Simulation summary

PBEsol predicts that a neutral Al vacancy defect (next to 3 As and 1 P) in trigonal Al<sub>2</sub>AsP (space group P3m1) (vs. pure elements, 36 atoms/cell) (remark: doubtful: it includes the strain energy of another functional's geometry) has a defect formation enthalpy ΔH<sub>f</sub> of 4.1 eV. PBE predicts that neutral Mn on the Li site in rhombohedral Li<sub>2</sub>MgMn<sub>3</sub>O<sub>8</sub> (space group R-3m) (vs. pure elements, 28 atoms/cell) has a defect formation enthalpy ΔH<sub>f</sub> of 1.5 eV. PBE+D3(BJ) predicts that a neutral W vacancy (site 1 of 2) in W2MoS6 (space group Cm) (27-atom cell, from the pure elements) has a defect formation enthalpy ΔH<sub>f</sub> of 6.7 eV. PBEsol predicts that a neutral Se vacancy (site 2 of 2) in Zn3S2Se (space group P3m1) (36-atom cell, from the pure elements) has a defect formation enthalpy ΔH<sub>f</sub> of 3.3 eV. PET-OMat-S (machine-learned potential) predicts that a neutral Al vacancy defect in orthorhombic Ga<sub>2</sub>AlAs<sub>2</sub>Sb (space group Imm2) (vs. pure elements, 30 atoms/cell) has a defect formation enthalpy ΔH<sub>f</sub> of 2.3 eV. PBEsol gives a neutral N vacancy defect (site 4 of 4) in trigonal ZnIn<sub>6</sub>GeN<sub>8</sub> (space group P3m1) (vs. pure elements, 32 atoms/cell) (remark: doubtful: it includes the strain energy of another functional's geometry) a defect formation enthalpy ΔH<sub>f</sub> of 1.8 eV. rev-vdW-DF2 gives neutral Se on the Pt site in trigonal ZrPtS<sub>2</sub>Se<sub>2</sub> (space group P3m1) (vs. pure elements, 24 atoms/cell) a defect formation enthalpy ΔH<sub>f</sub> of 1.7 eV. LDA predicts that the neutral N self-interstitial in trigonal In<sub>5</sub>AlN<sub>6</sub> (space group P3m1) (vs. pure elements, 36 atoms/cell) (remark: doubtful: it includes the strain energy of another functional's geometry) has a defect formation enthalpy ΔH<sub>f</sub> of 1.0 eV. PW91 predicts that a neutral B vacancy defect in zinc-blende boron monophosphide (space group F-43m) (in the phosphorus-rich limit, using a cell of 54 atoms) (remark: doubtful: it includes the strain energy of another functional's geometry) has a defect formation enthalpy ΔH<sub>f</sub> of 2.8 eV. LDA predicts that a neutral vanadium vacancy defect in rhombohedral VW<sub>2</sub>N<sub>3</sub> (space group R32) (vs. pure elements, 24 atoms/cell) has a defect formation enthalpy ΔH<sub>f</sub> of 0.7 eV. TPSS gives a neutral Bi-on-As antisite (next to 3 Bi) in Bi3As5 (space group R3m) (32-atom cell, Bi-rich) (remark: doubtful: it includes the strain energy of another functional's geometry) a defect formation enthalpy ΔH<sub>f</sub> of 0.5 eV. MACE-MPA-0 (machine-learned potential) predicts that a neutral Mg vacancy in MgAl2TiO6 (space group P-3m1) (40-atom cell, from the pure elements) has a defect formation enthalpy ΔH<sub>f</sub> of 9.1 eV. PBE+D3(BJ) gives neutral Ga on the Al site (site 3 of 3) in monoclinic Al<sub>3</sub>GaO<sub>6</sub> (space group Cm) (vs. pure elements, 30 atoms/cell) (remark: doubtful: it includes the strain energy of another functional's geometry) a defect formation enthalpy ΔH<sub>f</sub> of 2.9 eV. SevenNet-0 (machine-learned potential) predicts that a neutral F interstitial in rutile GeO2 (space group P42/mnm) (24-atom cell, O-rich) has a defect formation enthalpy ΔH<sub>f</sub> of 2.7 eV. PBE predicts that neutral interstitial O in tetragonal MoAl<sub>2</sub> (space group P4/mmm) (in the aluminum-rich limit, using a cell of 36 atoms) has a defect formation enthalpy ΔH<sub>f</sub> of -3.0 eV. PBEsol gives neutral Si on the Co site (next to 6 Co, 3 Ge and 4 Si) in monoclinic Co<sub>2</sub>GeSi (space group P2<sub>1</sub>) (vs. pure elements, 32 atoms/cell) a defect formation enthalpy ΔH<sub>f</sub> of 3.2 eV. r²SCAN predicts that a neutral Si vacancy defect (14-fold site) in orthorhombic HfTiSi<sub>4</sub> (space group F222) (vs. pure elements, 36 atoms/cell) (remark: doubtful: it includes the strain energy of another functional's geometry) has a defect formation enthalpy ΔH<sub>f</sub> of 2.2 eV. PET-OMat-S (machine-learned potential) gives a neutral Sc vacancy defect in trigonal ScGe<sub>2</sub>SbTe<sub>5</sub> (space group P3m1) (vs. pure elements, 36 atoms/cell) (remark: doubtful: it includes the strain energy of another functional's geometry) a defect formation enthalpy ΔH<sub>f</sub> of 3.9 eV. PET-MAD-S 1.6 (machine-learned potential) predicts that neutral N on the C site in rhombohedral Ti<sub>5</sub>CN<sub>4</sub> (space group R-3m) (vs. pure elements, 40 atoms/cell) has a defect formation enthalpy ΔH<sub>f</sub> of -1.8 eV. LDA gives the neutral C self-interstitial in monoclinic Sn<sub>2</sub>Si<sub>4</sub>C<sub>5</sub>Ge (space group Cm) (vs. pure elements, 36 atoms/cell) (remark: doubtful: it includes the strain energy of another functional's geometry) a defect formation enthalpy ΔH<sub>f</sub> of 3.5 eV. PBEsol gives neutral Zr on the Ti site in orthorhombic ZrTiSi<sub>4</sub> (space group Amm2) (vs. pure elements, 30 atoms/cell) a defect formation enthalpy ΔH<sub>f</sub> of -0.1 eV. PET-OMat-S (machine-learned potential) predicts that a neutral Bi vacancy (4-fold site) in Lu2IrAgBi2 (space group R3m) (24-atom cell, from the pure elements) has a defect formation enthalpy ΔH<sub>f</sub> of 2.7 eV. PBE gives a neutral Na vacancy defect (12-fold site) in orthorhombic InNa<sub>3</sub>O<sub>2</sub> (space group Pmmm) (vs. pure elements, 24 atoms/cell) a defect formation enthalpy ΔH<sub>f</sub> of 1.5 eV. PBE predicts that a neutral Sr vacancy defect in hexagonal SrAlSi (space group P-6m2) (vs. pure elements, 24 atoms/cell) (remark: doubtful: it includes the strain energy of another functional's geometry) has a defect formation enthalpy ΔH<sub>f</sub> of 2.6 eV.